Computed values

Calculations on a V_Ga center in IGZO (P2/m) (Ga and Zn ordered in rows, charge -2, spin 1/2, about Cs symmetry, nucleus: Zn with 4 O at 1.95 to 2.01 Å, 1.97 Å from the atom with the most spin, mean of 2 alike) with DD-PBE0 on HSE06 geometries (remark: this charge is never the stable one; a lower, rearranged state exists; the state is in doubt; the sign means little, as η is near 1) yield a ⁶⁷Zn quadrupolar coupling constant CQ of 11.2 MHz. Calculations on a Si_i center in alpha-quartz silicon dioxide (charge +2, C1 symmetry, local vibrational mode: the 2nd highest of 3 found about its light atoms, mostly of atoms other than the defect's Si, in a phonon gap) with r²SCAN (remark: further local modes may be missing) yield a normalized kinetic energy distribution (KED) weight in the mode for a neighboring O atom 1.61 Å away from the defect's Si of 0.30, a squared amplitude of the normalized mass-weighted eigenvector on an O atom close to the defect of 0.23, a normalized kinetic energy distribution (KED) weight in the mode for a neighboring O atom 2.00 Å away from the defect's Si of 0.12, a squared amplitude of the normalized mass-weighted eigenvector on a Si atom close to the defect of 0.07 and a KE(defect Si)/KE(mode) of 0.06.